[r²SCAN on r²SCAN+rVV10 geometries] α-quartz SiO2(0001) with 9.7 geminal silanols per nm², Al atom (in C2H6Al; bonded to 2 C, and to 2 O of the surface) of the adsorbed product of the step O-H* + AlMe3 → O-AlMe2* + CH4, coverage 0.70 per nm² (remark: the product may have lower forms): Bader charge on Al in the ground state = 2.37 e, final-state Bader charge of Al, including the core-hole charge = 2.58 e, change in adsorbate Bader electron population from the ground state to the core-hole state (overestimates electron transfer) = 0.22